Task: estimate the r2SCAN+rVV10 result for W3MoTe2Se6 (space group P-6m2).
Answer: C11 184 GPa, C12 38.3 GPa, C13 11.2 GPa, C33 47.7 GPa and C44 16.4 GPa

Task: estimate the r2SCAN+rVV10 result for triclinic In2S3SeZn (space group P1).
Answer: hole eff. mass (6° from [11−1]) 0.30 m_0, hole effective mass m_h* at 25° from the b* axis 1.3 m_0 and hole eff. mass (26° from [1−10]) 3.0 m_0

Q: What does r2SCAN+rVV10 give for triclinic C24H18N6O2 (space group P-1)?
A: The calculated E_g^dir is 1.85 eV.

Q: What does DFT-r2SCAN give for tetragonal Mg5Sc2Y (space group I4/mmm)?
A: The R at λ = 450 nm is 57 %, the R at λ = 550 nm is 58 %, the R at λ = 633 nm is 55 % and the R at λ = 650 nm is 56 %.

Task: estimate the r2SCAN+U+rVV10 result for monoclinic Cl6ScV (space group C2/c).
Answer: ⟨V_Bader⟩(Sc) 9.5 Å3, ⟨V_Bader⟩(V) 9.3 Å3 and ⟨V_Bader⟩(Cl) 29.2 Å3

Q: What does DFT-r2SCAN give for rhombohedral Co8Hf2TaZr (space group R3m)?
A: The volume per atom is 13.5 A^3/atom.

Task: estimate the r2SCAN+U result for monoclinic Ba2Mn3O18Se6 (space group P21/c).
Answer: closest Se–O contact distance 1.68 angstrom, closest Mn–O contact distance 1.90 angstrom and closest Ba–O contact distance 2.74 angstrom

Q: What does DFT-r2SCAN give for tetragonal Mn2Pt3Ta (space group P4/mmm)?
A: The shear modulus G is 103 GPa, the E-modulus is 264 GPa, the Poisson ratio is 0.28, the density is 15.9 g/cm^3, the bulk modulus under hydrostatic loading is 201 GPa and the A^U is 0.50.